Ti2AlC (space group P63/mmc), H trapped at a vacancy of C, H next to 6 Ti / PBEsol on rescaled r2SCAN geometries (remark: not checked against measurements) / binding energy of interstitial H to the vacancy (positive if they attract, without zero-point energy) 0.43 eV / binding energy of interstitial H to the vacancy (positive if they attract, with zero-point energy from r2SCAN) 0.52 eV
TiB2 (space group P6/mmm), bound H–vacancy pair, with the vacancy on the B site,, H in 1-fold B coordination / r2SCAN+rVV10 on rescaled r2SCAN geometries (remark: not checked against measurements) / binding energy of interstitial H to the vacancy (positive if they attract, without zero-point energy) 1.74 eV / binding energy of interstitial H to the vacancy (positive if they attract, with zero-point energy from r2SCAN) 1.80 eV
NbAl3 (space group I4/mmm), bound H–vacancy pair, with the vacancy on the Al site,, lowest-energy Al site, H coordinated by 2 Nb and 2 Al / r2SCAN (remark: not checked against measurements) / binding energy of interstitial H to the vacancy (positive if they attract, without zero-point energy) 0.85 eV
Ti2AlN (space group P63/mmc), bound H–vacancy pair, with the vacancy on the N site,, H in 6-fold Ti coordination / r2SCAN+rVV10 on rescaled r2SCAN geometries (remark: not checked against measurements) / binding energy of interstitial H to the vacancy (positive if they attract, without zero-point energy) 0.95 eV / binding energy of interstitial H to the vacancy (positive if they attract, with zero-point energy from r2SCAN) 0.98 eV
V2AlC (space group P63/mmc), bound H–vacancy pair, with the vacancy on the C site,, H in 6-fold V coordination / PBEsol on rescaled r2SCAN geometries (remark: not checked against measurements) / binding energy of interstitial H to the vacancy (positive if they attract, without zero-point energy) 1.20 eV / binding energy of interstitial H to the vacancy (positive if they attract, with zero-point energy from r2SCAN) 1.20 eV
Mo3Al (space group Pm-3n), bound H–vacancy pair, with the vacancy on the Mo site,, H coordinated by 3 Mo and 1 Al / RPBE on rescaled r2SCAN geometries (remark: not checked against measurements) / binding energy of interstitial H to the vacancy (positive if they attract, without zero-point energy) 0.81 eV / binding energy of interstitial H to the vacancy (positive if they attract, with zero-point energy from r2SCAN) 0.84 eV
HfC (space group Fm-3m), bound H–vacancy pair, with the vacancy on the Hf site,, H adjacent to 5 Hf, with C of the host shifted off the regular lattice sites / RPBE on rescaled r2SCAN geometries (remark: not checked against measurements; the lone vacancy reconstructs, with host C displaced off the lattice sites) / binding energy of interstitial H to the vacancy (positive if they attract, without zero-point energy) 1.90 eV / binding energy of interstitial H to the vacancy (positive if they attract, with zero-point energy from r2SCAN) 2.05 eV
Ta2AlC (space group P63/mmc), bound H–vacancy pair, with the vacancy on the Ta site,, H coordinated by 1 Al and 2 Ta / r2SCAN (remark: not checked against measurements) / binding energy of interstitial H to the vacancy (positive if they attract, without zero-point energy) 0.43 eV / binding energy of interstitial H to the vacancy (positive if they attract, with zero-point energy) 0.36 eV
W (space group Im-3m), H–vacancy complex, H in 5-fold W coordination / PBEsol on rescaled r2SCAN geometries (remark: it has a very soft mode at the vacancy, so its vibrations are rough) / binding energy of interstitial H to the vacancy (positive if they attract, with zero-point energy from r2SCAN) 1.39 eV
Nb2N (space group P-31m), bound H–vacancy pair, with the vacancy on the Nb site,, H coordinated by 3 Nb and 1 N / RPBE on rescaled r2SCAN geometries (remark: not checked against measurements) / binding energy of interstitial H to the vacancy (positive if they attract, without zero-point energy) 0.37 eV / binding energy of interstitial H to the vacancy (positive if they attract, with zero-point energy from r2SCAN) 0.32 eV
VSi2 (space group P6222), bound H–vacancy pair, with the vacancy on the V site,, H coordinated by 1 V and 2 Si / PBEsol on rescaled r2SCAN geometries (remark: not checked against measurements) / binding energy of interstitial H to the vacancy (positive if they attract, without zero-point energy) 0.44 eV / binding energy of interstitial H to the vacancy (positive if they attract, with zero-point energy from r2SCAN) 0.48 eV
NiAl (space group Pm-3m), bound H–vacancy pair, with the vacancy on the Ni site,, H in 1-fold Ni coordination / PBEsol on rescaled r2SCAN geometries (remark: not checked against measurements) / binding energy of interstitial H to the vacancy (positive if they attract, without zero-point energy) 0.33 eV / binding energy of interstitial H to the vacancy (positive if they attract, with zero-point energy from r2SCAN) 0.33 eV